Crystal; System; Method; Remark; Quadrupole coupling C_Q of ¹⁷O [MHz]
amorphous InGaZnO₄; O atom (bonded to 1 In, 1 Ga and 2 Zn at 1.84 to 2.33 Å), defect-free, quenched sample 2; r2SCAN with semicore states; "such values missed their lab check; a learned potential made the glass"; -2.82